Simulation summary

1. Fe₅Ga(100) surface (C2/m), d_slab = 3.4 Å: DFT-PBEsol (remark: doubtful) spin polarization near EF -50.57 %
2. L12 Ni₃Sn (Pm3̄m), Cr on the Sn site, on 1 of 8 sublattice sites: DFT-PBEsol (remark: doubtful) spin polarization near EF 13.74 %, cell spin magnetic moment 1.106 μ_B
3. Pt₆Ni₅Si (C2/m): SCAN+rVV10 spin polarization near EF -45.73 %, maximum spin magnetic moment on a single atom 1.181 μ_B
4. Ta₃NbV₂C₆ (P3m1), Mn on the vanadium site (site 2 of 2), on 1 of 8 sublattice sites: DFT-r2SCAN (remark: doubtful) spin polarization near EF 8.07 %, cell spin magnetic moment 5.596 μ_B, maximum spin magnetic moment on a single atom 2.882 μ_B
5. Cu3Au-type TiPt₃, Cr on the Ti site, on 1 of 8 sublattice sites: HSE12s spin polarization near EF 23.51 %, cell spin magnetic moment 4.133 μ_B, maximum spin magnetic moment on a single atom 3.974 μ_B
6. YTiF₆(001) surface (Fm3̄m), d_slab = 12.4 Å: DFT-r2SCAN spin polarization near EF 100 %, maximum spin magnetic moment on a single atom 0.878 μ_B
7. YMnAu4 (P4/mmm), (110) surface, 7.5 Å film: DFT-HSE06 (remark: doubtful) spin polarization near EF -27.34 %
8. Ta2WVS8 (P-6m2), Bi substituting for Ta, 1 in 6: TM (remark: doubtful: the cells may be in different spin or electronic states, so their differences needn't come from the stated change) spin polarization near EF -9.33 %, cell spin magnetic moment 1.839 μ_B
9. LaFe₃Ge₂ (P6₃/mmc), neutral interstitial O, 36 atoms/cell: r2SCAN+rVV10 spin polarization near EF -24.51 %, maximum spin magnetic moment on a single atom 2.826 μ_B
10. EuAgP (P6₃/mmc), neutral interstitial N, 24 atoms/cell: DFT-HSE06 spin polarization near EF 80.63 %, cell spin magnetic moment 55.15 μ_B, maximum spin magnetic moment on a single atom 6.929 μ_B
11. Mg₄MnPd₅ (P4/mmm): DFT-r2SCAN (remark: not the ground state) spin polarization near EF -5.82 %, maximum spin magnetic moment on a single atom 4.248 μ_B
12. CrTiHfN₃(112̄0) surface (P3m1), d_slab = 4.6 Å: DFT-PBEsol (remark: not the ground state) spin polarization near EF 55.31 %
13. NiAs-type aluminum arsenide (P6₃/mmc), vanadium on the Al site, on 1 of 36 sublattice sites: DFT-r2SCAN spin polarization near EF 13.64 %, cell spin magnetic moment 2.11 μ_B, maximum spin magnetic moment on a single atom 2.140 μ_B
14. full-Heusler Rh₂NiSn: AM05 (remark: doubtful: the average over energy may be far from the value at the Fermi level itself, and can even change the other way) spin polarization near EF -43.29 %
15. IrCo, (010) film, about 8 Å thick ({0001} on the underlying hexagonal axes), with Ru for the outermost Co: DFT-r2SCAN spin polarization near EF -2.23 %
16. CoPtZn₂(110) surface (Fm3̄m), d_slab = 8.3 Å: DFT-PBEsol (remark: doubtful) spin polarization near EF -63.12 %
17. Mg₇TiH₁₆ (Fm3̄m): DFT-HSE06 (remark: doubtful) spin polarization near EF -57.01 %
18. MgVF₆ (R3̄), O on the F site, on 1 of 24 sublattice sites: DFT-PBEsol spin polarization near EF 89.76 %, cell spin magnetic moment 3 μ_B, maximum spin magnetic moment on a single atom 0.811 μ_B
19. Ni5Sn (R32), Co substituting for Ni (next to 9 Ni and 3 Sn), 1 in 20: DFT-PBEsol spin polarization near EF -19.50 %, cell spin magnetic moment 3.788 μ_B, maximum spin magnetic moment on a single atom 1.301 μ_B
20. ScIrCoGa (F-43m), Zr substituting for Sc, 1 in 8: DFT-PBEsol (remark: doubtful) spin polarization near EF 5.66 %, cell spin magnetic moment 0.483 μ_B
21. CoGaGe(100) surface (P4/nmm), d_slab = 5.9 Å: DFT-PBEsol (remark: doubtful) spin polarization near EF -12.97 %
22. HfCoAl₂ (P4/mmm), Zr on the Hf site, on 1 of 8 sublattice sites: HSE12s (remark: doubtful) spin polarization near EF -9.93 %, cell spin magnetic moment 14.65 μ_B
23. MgCe (Pm-3m): DFT-PBEsol (remark: doubtful) spin polarization near EF 64.78 %, maximum spin magnetic moment on a single atom 0.441 μ_B [experiment: ordered moment 1.85 μB (CsCl type, for Ce, 4.2 K)]
24. Ti₂Co₃Ni (R3̄m), Mo on the Ti site, on 1 of 8 sublattice sites: MVS spin polarization near EF -34.18 %, cell spin magnetic moment 15.14 μ_B, maximum spin magnetic moment on a single atom 1.661 μ_B